{"formula": "Bi2Se2S", "sg": "Pnma, no. 62", "xc": "HSE06, with r2SCAN's spin-orbit correction", "calculated band gap in the photodiode [eV]": 1.03}